Computed values

α-cristobalite SiO2(101) terminated by 4.9 non-geminal single silanol groups per nm², reaction O-SiHMe2* + O3 → O-SiMe2(OOOH)* (oxidant's insertion; following O-H* + SiH2Me2 → O-SiHMe2* + H2; the grafted Si is bonded to one O of the surface), slab model with a 1.63 nm² lateral cell
functional: r²SCAN+rVV10
remark: not checked against measurements
energy of adsorption before reaction, with negative values for bound states: -0.38 eV
product energy referenced to the separated reactants: -3.90 eV
E(product, best site found) − E(separated reactants): -4.09 eV